rhombohedral Sc₂BiS [R3̄m], (112̄0) surface plane, 7.6 Å thick film by DFT (PBEsol) → density of states N(E) averaged over approximately EF ± 0.2 eV 0.524 states/eV per atom
orthorhombic Y₄ZnGa₃ [Imm2], (100) surface plane, 6.0 Å thick film by r2SCAN meta-GGA → density of states N(E) averaged over approximately EF ± 0.2 eV 0.992 states/eV per atom
TiNiSi-type LaPdSn, (001) surface plane, 11.9 Å thick film by r2SCAN+SOC → density of states N(E) averaged over approximately EF ± 0.2 eV 0.448 states/eV per atom
cubic HfRu₂Ge [Fm3̄m], (110) surface plane, 8.8 Å thick film by r2SCAN meta-GGA → density of states N(E) averaged over approximately EF ± 0.2 eV 0.455 states/eV per atom